Task: estimate the r²SCAN+rVV10 result for MnPdTe4 (space group C2/m).
Answer: layer exfoliation energy 29.52 meV Å⁻²